Simulation summary

compound, space group, theory, remark, enthalpy of formation [eV atom⁻¹], experimental value
MgAu2CoC, P4/mmm, MS-B86bl, -, 0.26, -
BaSrPt, P4/nmm, HSE06, doubtful: it includes the strain energy of another functional's geometry, -0.58, -
Nb3Cr, No. 12, r2SCAN-L, -, 0.09, -
Ba5Ga5Al, No. 187, N12, -, -0.33, -
Ti3NiGe2Si2, No. 25, PBEsol, -, -0.47, -
Ag3InSe2, No. 155, r2SCAN, -, -0.09, -
V2MoWS8, No. 25, HSE06+D3(BJ), doubtful: it includes the strain energy of another functional's geometry, -1.02, -
MoSiC2, No. 160, r2SCAN, -, 0.12, -
Zn2SSe, No. 122, PET-OMat-S (machine-learned potential), -, -0.76, -
copper iron sulfide, No. 115, PBEsol, doubtful, -0.30, "CuFeS2 (tetragonal, I-42d): formation enthalpy -190.4 kJ/mol (298 K)"
Zr2Ni3, Cmce, LDA, doubtful: it includes the strain energy of another functional's geometry, -0.42, -
Ni2SnSb, No. 187, MS1, -, -0.34, -
Al2TeSe, No. 156, PET-OMat-S+D3(BJ) (machine-learned potential), -, -0.43, -
HfWO4, No. 113, mBEEF, -, -2.71, -
AgRbSn2O3, R-3m, HSE06, -, -0.99, -
C3H9ClPb, No. 11, r2SCAN+rVV10+SOC, -, -0.17, -
Cd6Zn4Se2TeS7, No. 6, WC, doubtful: it includes the strain energy of another functional's geometry, -0.59, -
MoRu2RhAl2, No. 99, SG4, -, -0.52, -
VO2, P21/c, revTPSS, doubtful: it includes the strain energy of another functional's geometry, -2.26, "formation enthalpy -717.6 kJ/mol (alpha, monoclinic, 298 K)"
LaYMn4Si4, No. 65, HSE06, doubtful, -0.56, -
BaSnAs, P21/m, r2SCAN, -, -0.75, -
V3S, I-42m, PBEsol, -, -0.67, -
VCu3, No. 194, PBEsol, not the ground state, 0.20, -
Ga2ZnN, No. 63, PET-OMat-S (machine-learned potential), -, 0.16, -